PtSn2/F-terminated diamond (111) by r2SCAN => interface energy -5.20 J m-2
V3Pd/BP (110) by r2SCAN => interface energy 0.92 J m-2